Computed values

Compound	Symmetry	Case	Functional	Result
monoclinic Sc₃BiSeTe₅	Cm	-1% (100) biaxial strain	vdW-DF2	energy relative to the unstrained cell 1.670 meV/atom; mean in-plane stress, positive in tension -0.744 GPa
Al2GeTe	I-42d	+0.75% shear strain between [100] and [001]	LDA	energy relative to the unstrained cell 0.175 meV/atom; shear stress 0.284 GPa